First-principles data

Compound, Method, Remark, Result, lab value
monolayer BN stacked on monolayer MoxW1−xTe2 (x = 0.25), r2SCAN+rVV10 with HSE06 band edges, -, conduction band discontinuity ΔE_c (positive if higher in the top layer) 2.50 eV, -
Fm-3m Ac(110) on Pnma P2O5(100), r2SCAN+rVV10, -, d_min (film–substrate) 2.35 Å; interface dipole (ID) -2.41 eV, -
GaN/HfO2 interface, DFT-r2SCAN, a learned potential made the glass, density of the insulating layer 8.91 g cm⁻³; insulator ε_∞ 4.13, -
RuAl on GaAs(110), DFT-r2SCAN, -, energy per unit interface area 1.26 J/m², -
ScPt3(100) deposited on RbI(100), r2SCAN+rVV10, -, d_min (film–substrate) 2.82 Å; interface dipole (ID) 2.21 eV, -
RhGe/Ge(100) interface, r2SCAN with HSE06 band edges, -, electron barrier height 0.682 eV; hole barrier height -0.0297 eV, -
P42/nmc HfO2(001) on F-43m GaAs(100), r2SCAN+rVV10 with HSE06 band edges, -, valence band discontinuity ΔE_v (positive if higher in the film) -4.62 eV; conduction band discontinuity ΔE_c (positive if higher in the film) 0.381 eV, "the interface of GaAs with HfO2: valence band offset 2.59 eV (GaAs's edge is the higher, film, HR-XPS core-level); the interface of HfO2 with GaAs: conduction band offset 1.9 eV (in size)"
"β-AlxIn1−xGaO3 (x = 0.75)/β-Al0.25In0.5Ga1.25O3 heterostructure, pseudomorphic on β-Al0.5In0.5GaO3(010)", a dielectric-dependent hybrid with spin–orbit coupling, this method failed a lab check: barrier for holes, valence band discontinuity ΔE_v (positive if higher in the first layer) -0.0885 eV, -